DFT results

sodium tetraselenide in I-42d, tetragonal, S<sub>Se</sub> defect (4-fold site), 1 in 32 / DD-RSH-CAM / calculated widest gap in the density of states around E<sub>F</sub> 2.541 eV / calculated gap between the highest occupied and lowest unoccupied levels 2.541 eV
Pd<sub>2</sub>AuCuSn<sub>4</sub>, slab cut parallel to the (10-10) plane, about 11 Å thick, with Pb for the outermost Sn / HSE06 / calculated E<sub>gap</sub> 0.0 eV
Cs<sub>2</sub>TlAs in P2<sub>1</sub>/m, monoclinic, (010) surface, 5.0 Å film / PBEsol / electron affinity 1.1 eV
ScHfRuIr in Imm2, orthorhombic / HSE06 / calculated E<sub>gap</sub> 0.0 eV
Ti<sub>2</sub>Pt<sub>2</sub>Se<sub>5</sub>Te<sub>3</sub> in P3m1, trigonal / MGGAC / DOS near E<sub>F</sub> (about ±0.4 eV) 0.385 states/eV per atom / spin polarisation near the Fermi level 18.59 % / largest single-site spin moment (m<sub>max</sub>) 0.191 μ_B
Au<sub>3</sub>Cu<sub>13</sub> in Amm2, orthorhombic, Pd<sub>Au</sub> defect (next to 2 Au and 10 Cu), 1 in 6 / HSE06 / DOS near E<sub>F</sub> (about ±0.4 eV) 0.233 states/eV per atom
Ba<sub>2</sub>MgAu<sub>6</sub>Si in R-3m, rhombohedral, Ag<sub>Au</sub> defect, 1 in 18 / HSE06 / substitution energy E<sub>sub</sub> 0.6 eV
PtSe2 in R-3m / r2SCAN+rVV10 / E<sub>f</sub> -0.4 eV/atom
Cs<sub>2</sub>PdH<sub>2</sub> in Pnnm, orthorhombic, Pt<sub>Pd</sub> defect, 1 in 6 / SevenNet-0+D3(BJ) (machine-learned potential) / substitution energy E<sub>sub</sub> 0.0 eV
NbIrCo in P63/mmc / PBEsol / lowest zone-center optical phonon frequency (negative if imaginary) 110.0 cm^-1
Sc6Cu5Zn in Cmmm, (010) surface, 20.5 Å film / r2SCAN+D3(BJ) / DOS near E<sub>F</sub> (about ±0.2 eV) 0.684 states/eV per atom
Ti<sub>3</sub>Cu<sub>2</sub>Pb<sub>3</sub> in P-62m, hexagonal / HSE06 / mean atomic volume 19 Å³ per atom
Ta<sub>2</sub>WMoN<sub>4</sub> in P3m1, trigonal, As<sub>N</sub> defect (next to 6 Ta), 1 in 16 / SOGGA (remark: doubtful: it includes the strain energy of another functional's geometry) / substitution energy E<sub>sub</sub> 5.6 eV
K2PdO2 in Cmc21, Sr substituting for K (18-fold site), 1 in 12 / r2SCAN / net magnetic moment of the simulation cell (spin only) 1 μ_B / largest single-site spin moment (m<sub>max</sub>) 0.336 μ_B
Sr<sub>2</sub>Pt<sub>3</sub>AuSi<sub>4</sub> in P-4m2, tetragonal, Li<sub>Au</sub> defect, 1 in 4 / r2SCAN / unit-cell edge length a 4.341 Å / lattice constant c 9.892 Å / average nearest-neighbor distance at the 4-coordinate dopant site 2.585 Å / ΔV<sub>atom</sub>/V<sub>atom</sub> -0.160 %
Ba2Zn2SiSn in P-6m2, Sr substituting for Ba, 1 in 8 / HISS / DOS near E<sub>F</sub> (about ±0.4 eV) 0.222 states/eV per atom
cubic aluminum antimonide, Pt<sub>Al</sub> defect, 1 in 27 / HSE06 (remark: doubtful) / calculated widest gap in the density of states around E<sub>F</sub> 0.607 eV / net magnetic moment of the simulation cell (spin only) 3 μ_B / largest single-site spin moment (m<sub>max</sub>) 0.607 μ_B [observed: undoped AlSb (zincblende, F-43m): band gap 1.6 eV (0 K)]
YHSe<sub>2</sub> in P2<sub>1</sub>/m, monoclinic, nanosheet, 2 layers / r2SCAN+rVV10 / VBM depth below vacuum 6.2 eV
TiMnRhSn in F-43m, cubic / CAM-B3LYP / calculated widest gap in the density of states around E<sub>F</sub> 3.195 eV / calculated gap between the highest occupied and lowest unoccupied levels 3.195 eV
Sc<sub>2</sub>ZrAlC in P4/mmm, tetragonal, v<sub>Zr</sub><sup>0</sup> defect, 30-atom cell, from the pure elements / r2SCAN / E<sub>f</sub> 3.4 eV
Mg<sub>2</sub>Pt<sub>3</sub>Si in R-3m, rhombohedral, Pt<sub>Mg</sub><sup>0</sup> defect, 24-atom cell / vdW-DF3-opt2 / DOS near E<sub>F</sub> (about ±0.4 eV) 0.282 states/eV per atom
AlB2-type scandium diboride, Sb<sub>Sc</sub> defect, 1 in 8 / HSE06 / DOS near E<sub>F</sub> (about ±0.4 eV) 0.240 states/eV per atom
Rh<sub>2</sub>PdAl<sub>3</sub> in P4/mmm, tetragonal / r2SCAN / E<sub>f</sub> -1.1 eV/atom
NaLiRu<sub>2</sub>O<sub>6</sub> in C2, monoclinic / N12 / E<sub>f</sub> -1.1 eV/atom